[r²SCAN+rVV10] Si0.5Ge0.5(100), with OH on each dimer's Si and H on its Ge, on alternate sides of the row, reaction O-H* + AlMe3 → O-AlMe2* + CH4 (first ligand exchange), 1.22 nm² cell (remark: one random arrangement of the alloy): length of the new Al-O bond in the product = 1.71 Å